First-principles data

[GGA-PBEsol] RbCsSiBrI5 (Imm2), (010) face, 4.0 Å film: ionization energy = 5.49 eV
[PW91] tetragonal WSi2 (I4/mmm), (001) face, 15.7 Å film (remark: doubtful: it includes the strain energy of another functional's geometry): specific surface energy = 2.42 J/m2
[CHGNet 0.3.0 (machine-learned potential)] L10 FeNi (P4/mmm), (110) face, 5.3 Å film: specific surface energy = 1.50 J/m2
[GGA-PBE] 3C-Ag: N(E) within ~0.4 eV of EF = 0.290 states/eV per atom, polarization-averaged intraband plasma energy = 8.977 eV, orientationally averaged ρλ figure of merit = 8.674 10⁻¹⁶ Ω m²; vs experiment: plasma energy 9 eV
[r2SCAN meta-GGA] MgCdAlIn3S8 (R3m): E_mix (ref. MgCdIn4S8 and MgCdAl4S8, both F-43m) = 14.19 meV per atom
[r2SCAN meta-GGA] MgZnO2 (Cmmm), (100) surface, 15.5 Å film: specific surface energy = 3.19 J/m2
[GGA-PBE] MgCd2Te3 (P3m1), (11-20) surface, 9.3 Å film: conduction band minimum below the vacuum level = 3.78 eV
[MS2] MoTiTe2Se2, freestanding sheet: conduction band minimum below the vacuum level = 5.11 eV
[GGA-PBEsol] NiCoIrSi6 (P3m1), (11-20) face, 5.8 Å film: specific surface energy = 1.68 J/m2
[GGA-PBEsol] Ga3TiO6 (R3): magnetic moment per atom = 0.09 μ_B/atom
[DFT-LDA] Pt2GeSi (Pmma), (100) surface, 9.9 Å film: work function Φ = 5.06 eV
[GGA-PBEsol] PbCdTe2 (R-3m), (11-20) surface, 6.6 Å film: ionization energy = 4.61 eV